Computed values

Crystal & Space group & Functional & net magnetic moment μ [μB per atom] \\
\hline
B₄O₁₁V₂ & P1, no. 1 & r2SCAN+U & 0.00 \\